- Fe<sub>5</sub>BSi<sub>2</sub> (I4/mcm): PBE largest spin moment on one atom 1.910 μB
- RuNiCu4Al6 (P2/m): SevenNet-0 (machine-learned potential) volume 13.8 Å³/atom
- ordered Hf<sub>0.75</sub>Zr<sub>0.25</sub>O<sub>2</sub> (P-4m2): PBE mean electron mass 1.05 m_e
- CaHfNi2C2 (P-4m2), -2% biaxial strain in the (001) plane: AM05 volume 13.6 Å³/atom
- ordered SnS<sub>1.5</sub>Se<sub>0.5</sub>, 2D sheet: PBEsol mean distance to the nearest neighbour 2.592 Å, height between the outermost atoms 3.095 Å, lattice constant a 3.685 Å, lattice constant b 6.376 Å, mean distance from the Sn site to its 6 nearest neighbours 2.605 Å
- Ti3Ir3GeSi2 (P-62m): AM05 energy of formation -0.91 eV/atom
- In<sub>3</sub>NAs<sub>2</sub> (P3m1): PET-MAD-S 1.6 (machine-learned potential) energy of formation -0.08 eV/atom
- hafnium germanate (HfGeO<sub>4</sub>) (P-42<sub>1</sub>m): AM05 mean electron mass 0.41 m_e
- MgSn<sub>5</sub>O<sub>6</sub> (P4mm): rev-vdW-DF2 energy of formation -1.61 eV/atom
- InAlAsSb (R3m), (0001) in-plane biaxial strain of -3.6%: PBE (remark: without LO-TO splitting) top optical phonon 343 cm-1
- Hf<sub>3</sub>Ge<sub>3</sub>N<sub>8</sub> (R3): vdW-DF-C09 (remark: doubtful) hole mass (harmonic mean over directions) 1.675 m_e
- NbCo<sub>3</sub> (Pm-3m), in the NbRu<sub>3</sub> lattice: MACE-MPA-0 (machine-learned potential) bulk modulus 57 GPa
- ScPb<sub>2</sub>TaO<sub>6</sub> (Pmm2): LDA (remark: doubtful) hole mass (harmonic mean over directions) 0.695 m_e
- Ni2Cu3 (C2/m), -3% biaxial strain in the (001) plane: PBEsol energy relative to the unstrained cell 18.43 meV/atom, mean in-plane stress, positive in tension -9.111 GPa
- CoFe (Cmmm): LDA energy of formation 0.06 eV/atom
- In<sub>5</sub>AlN<sub>4</sub>P<sub>2</sub> (Cm): PBE lowest optical phonon at the zone centre (negative if imaginary) 50.92 cm⁻¹
- half-Heusler titanium cobalt antimonide, at p = 2 GPa: r2SCAN mean electron mass 2.00 m_e
- TaMoS4 (P-6m2), +3.6% biaxial strain in the (0001) plane: PBE+D3(BJ) density of states within about 0.2 eV of the Fermi level 0.416 states/eV per atom, energy relative to the unstrained cell 35.53 meV/atom, mean in-plane stress, positive in tension 8.507 GPa
- AgInSeTe (I2<sub>1</sub>2<sub>1</sub>2<sub>1</sub>): PBE volume 31.9 Å³/atom
- VPtS2Se2 (P-3m1), -0.8% biaxial strain in the (0001) plane: PBE+D3(BJ) lattice constant a 3.486 Å, lattice constant c 21.25 Å, density 6.951 g/cm³, mean distance to the nearest neighbour 2.434 Å, shortest distance from V to its first shell of neighbours 2.406 Å, longest distance from V to its first shell of neighbours 2.508 Å
- ordered Mg<sub>0.5</sub>Zn<sub>0.5</sub>O (P4/mmm), (001) in-plane biaxial strain of +0.75%: PBEsol lowest optical phonon at the zone centre (negative if imaginary) 180.5 cm⁻¹, mean electronic relative permittivity 4.299, long-wavelength refractive index (mean over directions) 2.073, birefringence (extraordinary less ordinary index) -0.004
- rutile-type zirconium(IV) oxide, in the SnO<sub>2</sub> lattice: GW (G₀W₀@PBEsol) calculated band gap 5.30 eV; vs experimental value: unstrained ZrO2 (phase not stated): band gap 5.8 eV
- Mo<sub>4</sub>IrPt<sub>2</sub>Ag (Pmm2), (001) in-plane biaxial strain of -0.75%: r2SCAN longest distance from Ir to its first shell of neighbours 2.796 Å, strain normal to the (001) plane 0.589 %
- Cs<sub>2</sub>AuPI<sub>6</sub> (P4/mmm): r2SCAN energy of formation -0.88 eV/atom